formula  system  method  remark  result
bare Mo(110)  reaction MoOCl4 → MoOCl3* + Cl* at a full inhibitor layer of aniline (bound by aniline → C6H6N* + ½ H2; 2.6 per nm²), 1.54 nm² cell  optB88-vdW//r2SCAN+rVV10  not checked against measurements; the inhibitors move aside, over an unknown barrier  reaction energy before product desorption, relative to the separated reactants -1.63 eV
hydroxylated monoclinic HfO2(-111), with 2.3 terminal OH and 2.3 bridging OH per nm²  etch step HF(g) → F (on 1 Hf) + H (on 1 O) (HF splitting its H-F bond, starting over Hf and O), 1.31 nm² cell  RPBE//r2SCAN+rVV10  not checked against measurements  energy change from the separated reactants to the product -1.17 eV
clean TiN(100)  reaction [C4H7O]* + MoO2Cl2 → Cl* + [C4H7O]MoO2Cl* at a full inhibitor layer of butanal (bound by butanal → C4H7O* + ½ H2; 5.6 per nm²), 1.78 nm² supercell  optB88-vdW//r2SCAN+rVV10  not checked against measurements  reaction energy before product desorption, relative to the separated reactants -1.39 eV
amorphous Al2O3 with 7.2 OH per nm²  reaction [C6H5O]* + MoCl5 → Cl* + [C6H5O]MoCl4 at a full inhibitor layer of phenol (bound by phenol + OH* → C6H5O* + H2O; 3.6 per nm²), 1.11 nm² cell  optB88-vdW//r2SCAN+rVV10  not checked against measurements; one patch of a glass that a learned potential made; the slab has a lower form  overall reaction energy, separated reactants to separated products 0.69 eV